DFT results

formula; space group; case; functional; result
orthorhombic CdZnAsBr; Pmma; -; HSE06; calculated band gap 2.0 eV
tetragonal Tl2Ag2TiS4; I-42m; -; HSE06 with spin-orbit coupling; calculated band gap 2.4 eV
orthorhombic Cu3GaS4; Pmn2_1; -; r²SCAN; volume 18 Å³ per atom
KErTe2; R-3m; -; r2SCAN+rVV10; "density 5.60 g/cm³; energy above competing phases -156 meV/atom"
NdScO3; Pnma; -; the study of doping limits (r2SCAN, against HSE06's band edges); "n-type doping limit below the conduction-band bottom 0.60 eV; p-type doping limit above the valence-band top 0.73 eV"
Zr3TiC4; Cmmm; -; r²SCAN; "shear modulus 173 GPa; Young's modulus 416 GPa"
monoclinic Li2CoAlO4; C2/m; neutral vacancy on the O sublattice (VO), at the O-rich extreme; r2SCAN+rVV10; defect formation energy 4.9 eV
tetragonal BeCdSi2P4; I-4; -; DD-RSH-CAM with spin-orbit coupling; calculated band gap 2.0 eV